Computed values

formula; space group; system; functional; remark; calculated electronic band gap [eV]; observed
Ti4Co8Sn3Si; No. 166; constrained to the Mn4Co8Sn3Si lattice; DFT (PBEsol); -; 0.0; -
Sc5Ni; No. 12; -; PBEsol+DMFT; -; 0.0; -
Ir7Ni5; No. 25; constrained to the Co7Ni5 lattice; N12; -; 0.0; -
Sc2P2Se3Te3; Pm; at 4 GPa; OFR2; -; 0.3; -
Pb6S2SeTe3; No. 47; -; hybrid DFT (HSE06); -; 0.5; -
Mg4Au3Sb; No. 139; -; DFT-LDA; -; 0.0; -
Rh6PdCu; No. 12; -0.75% (001) biaxial strain; DFT (PBEsol); -; 0.0; -
Ru4Co5; No. 139; -; PBEsol+SOC; doubtful; 0.0; -
bcc Si; Im-3m; -; MS2; -; 0.0; Si (diamond structure, Fd-3m): band gap = 1.1 eV (0 K)
Ge2SnS3; No. 59; -; DFT (r2SCAN); -; 0.9; -
CdZnGe2As4; No. 82; -0.8% strain applied along the [001] axis; hybrid DFT (HSE06); -; 0.7; -
CaLaIrNi; No. 38; -; hybrid DFT (HSE06); -; 0.0; -
Ca2Ag5Al2; No. 123; -; DFT-LDA; -; 0.0; -
Sc3Co4Zn; No. 166; -; TPSS; -; 0.0; -
CuAsN2; No. 43; I-42d ordered phase; AK13; -; 0.0; -
Ta5Nb3; P4/mmm; -0.75% biaxial strain in the (001) plane; SOGGA; -; 0.0; -
Ir3CuZn4; No. 47; -; DFT (r2SCAN); -; 0.0; -
LaCmBr3Cl3; No. 174; +3% [11-20] uniaxial strain, lateral dimensions fixed; hybrid DFT (HSE06); -; 4.9; -
alpha2-Ti3Al; -; applied [1-100]–[0001] shear of +5.4%; hybrid DFT (HSE06); -; 0.0; unstrained Ti3Al (P63/mmc): band gap = 0 eV (metallic, no gap)
TiMo3S4Se4; No. 156; -; HISS; -; 0.6; -
YAgO2; No. 194; -; HSEsol; -; 3.9; -
Al3NiRu; No. 156; -; rSCAN; -; 0.0; -
NbCu6Al5; No. 65; -; DFT (r2SCAN); -; 0.0; -
Ti4NbMo3Fe4; P2/m; -; DFT-LDA; -; 0.0; -
Au3Ag4Co2In3; No. 156; -; hybrid DFT (HSE06); -; 0.0; -
Ti2V2C3; No. 160; under biaxial strain of +2% in the (0001) plane, other dimensions fixed; DFT (r2SCAN); -; 0.0; -
ordered AlP0.2As0.8; No. 166; +2.4% strain applied along the [0001] axis; DFT (PBEsol); -; 0.0; -
In3AlGa2As3Sb3; No. 157; -; LAK; -; 0.5; -
V4AlB5; No. 38; P = 1.5 GPa; OFR2; -; 0.0; -
α-Bi2O3; No. 14; -1% strain applied along the [100] axis; hybrid DFT (HSE06); -; 3.4; unstrained Bi2O3 (P21/c): band gap = 2.8 eV (approximate)
C14H12O8S4; No. 2; +3.6% strain applied along the [100] axis; M06-2X; -; 4.1; -
InAl2BN4; No. 10; -; DFT-LDA; -; 1.1; -